First-principles data

formula  case  theory  remark  Hf-O bond length (min) [Å]  longest Hf–O bond length [Å]  r(Hf-N) [Å]  substrate–adsorbate bond distance d(Hf–O) [Å]
amino-functionalized (001) facet of monoclinic-phase HfO2, carrying 3.8 NH2 bridges and 3.8 OH bridges per nm²  surface Hf atom (bonded to 5 O and N, and to O of the adsorbate; 1.2 Å below the adsorbate-free surface's top heavy atom) beside reacted CoCp(CO)2 (turned into C7H7CoNO2 (with NH2 from the slab, on Hf)), surface coverage 0.95 nm⁻²  r2SCAN+rVV10  the surface is metastable, as it has a lower form; other products may be lower  2.00  2.24  2.22  2.41